Simulation summary

1. Cu7Pt3(010) surface (No. 12), 7.5 Å thick film: PBEsol calculated bandgap 0.00 eV